First-principles data

atomic Cl adsorbed on α-quartz SiO2(0001) with 9.7 geminal silanols per nm², θ = 0.70 nm⁻² by r²SCAN+rVV10 (remark: this method missed its lab check) => energy of adsorption, negative when adsorption is favorable -0.42 eV, adsorption energy with respect to 1/2 Cl$_2$(g) 0.89 eV